CH3NH adsorbed on the Ir(111) surface by rev-vdW-DF2 → Bader net charge Q_ads -0.16 e, work function change upon adsorption at one adsorbate per 1.03 nm² -0.79 eV, highest harmonic vibrational frequency of the adsorbate 3325 1/cm
the aqueous cleavage of the B-F bond of [B(OH)2F-F]⁻ by water (helped by HF), 3 further explicit waters, etchant at 1 mol/L, dissociative path by ωB97M-V/SMD//B3LYP-D4 (remark: this method missed its lab check; the change with temperature is unreliable) → overall free-energy barrier ΔG‡ (80 °C, largest climb from the reactants or any earlier minimum) 72.0 kJ/mol, log10 of the Eyring rate constant per bond (s⁻¹) at 80 °C and 1 M etchant 2.2
gaseous GaF3, name: gallium trifluoride by ωB97M-V//ωB97X-D3(BJ) (remark: not checked against measurements; unsure, as CCSD(T) disagrees) → AIE 13.82 eV
electron-attachment-induced cleavage of vapor-phase SiHBrI2 into neutral SiHI2 and the atomic bromine anion by CCSD(T)//ωB97X-D3(BJ) (remark: not checked against measurements) → Eth (thermochemical, 0 K) 0.45 eV